non-crystalline Al₂O₃ carrying 7.2 fluorine atoms per nm² of surface, surface F atom (bonded to 2 Al; 0.1 Å above the adsorbate-free surface's top heavy atom) beside intact adsorbed BCl3, areal coverage of 0.90 per square nanometer
functional: r2SCAN+rVV10
remark: one small patch, and a learned potential made the glass; the surface is metastable, as it has a lower form; partly dissociated, with a bond stretched by over 18%; at best metastable, as a reacted form is lower; a bond of the surface opens
F–Al bond length: 1.85 Å